Si (space group Fd-3m), Bi migration by the vacancy mechanism, diamond-cubic, on Si's site, paired with a vacancy of Si, charge +1 | HSE06 (remark: r2SCAN's barrier changed by -0.30 eV from the smaller supercell to the larger, so it may not be converged in the cell's size; In r2SCAN, at the lowest form, the triplet lies only +0.11 eV from the closed shell before it relaxes, and it has a path only in the smaller cell) | energy barrier for three-dimensional migration 1.66 eV
GeO2 (space group P3121), Ta migration by the interstitial mechanism, α-quartz, charge +2, unpaired electrons: 1 | r2SCAN (remark: In r2SCAN a form with the displaced host atom further from the guest, or the host further rearranged, lies up to 0.3 eV below the lowest compact form) | migration energy barrier along the [0 0 1] direction 0.91 eV
wurtzite AlN, In hopping between interstitial positions, 1+ charge state | RPA+ on HSE06's orbitals (remark: r2SCAN's barrier changed by +0.47 eV from the smaller supercell to the larger, so it may not be converged in the cell's size; r2SCAN's value in the smaller cell, where this and the later corrections are taken, differs from the larger cell's by 0.49 eV; this method missed its lab check) | migration energy within the (0 0 1) plane 0.49 eV
Ge (space group Fd-3m), Cu migration by the interstitial mechanism, diamond-cubic, charge +1 | r2SCAN (remark: The lowest form's or the saddle's largest moves, in the smaller cell and then in HSE06, add up to over 0.8 Å, so HSE06's value is less sure) | energy barrier for three-dimensional migration 0.07 eV
3C-SiC, Cl hopping between interstitial positions, 1- charge state | CCSD(T) embedded in RPA+ (remark: At the lowest form or the saddle a carrier is only weakly bound, and spreads over much of the supercell; The program warned of gap_may_close; The region's orbitals weren't clearly set apart from the rest in both structures, so the two regions may not be alike; The program warned of embedding_orbital_count_uncertain and gap_may_close; this method missed its lab check) | migration barrier in all three dimensions 1.44 eV
diamond-cubic C, B hopping between interstitial positions, 1+ charge state | HSE06 (remark: In earlier runs, with the minimum in another orientation, r2SCAN's value in the smaller cell differed from the larger cell's by 0.24 eV) | migration barrier in all three dimensions 0.57 eV
hexagonal Mg3BN3 (space group P63/mmc, hexagonal), Va_Mg migration, ion charge: 2, path: the easiest | HSE06 on a learned potential's paths | diffusion barrier 1.04 eV
corundum Al2O3, Mn hopping between interstitial positions, 1+ charge state | HSE06 (remark: At the highest saddle the closed shell isn't the lowest electronic state; If the spin changes on the way, to 4 unpaired electrons, the barrier in r2SCAN could be as low as 2.69 eV; If the spin changes on the way, to 4 unpaired electrons, the barrier in HSE06 could be as low as 2.47 eV; If the spin changes on the way, to 2 unpaired electrons, the barrier in r2SCAN in the smaller cell could be as low as 3.43 eV) | migration barrier within the (0 0 1) plane 4.39 eV
zinc-blende GaSb, P hopping between interstitial positions, 1- charge state | r2SCAN (remark: The final single points moved r2SCAN's barrier by +0.25 eV, so it depends on the k-points, or on which electronic state a run finds) | migration barrier in all three dimensions 0.79 eV
monoclinic HfO2, Sn hopping between interstitial positions, 4+ charge state | r2SCAN | migration barrier within the (-1 0 2) plane 2.44 eV | upper bound for the barrier height of long-range 3-D migration 2.63 eV
anatase TiO2, Br hopping between interstitial positions, 1- charge state | r2SCAN | migration barrier within the (0 0 1) plane 0.82 eV | upper bound for the barrier height of long-range 3-D migration 1.23 eV
BAs (space group F-43m), P migration by the interstitial mechanism, zinc-blende, charge -1 | r2SCAN | energy barrier for three-dimensional migration 1.55 eV
orthorhombic Si2N2O, Al hopping between interstitial positions, 3+ charge state | HSE06 | migration energy barrier along the [0 0 1] direction 0.84 eV
SiGe (space group F-43m), Au migration by the interstitial mechanism, ordered zinc-blende, charge -1 | r2SCAN | energy barrier for three-dimensional migration 0.65 eV
orthorhombic Ba2CuO3 (space group Immm, orthorhombic), Va_Ba migration, ion charge: 2, path: the easiest | HSE06 on a learned potential's paths | diffusion barrier 1.38 eV
zinc-blende InP, Ti hopping between interstitial positions, 4+ charge state | r2SCAN | migration barrier in all three dimensions 2.20 eV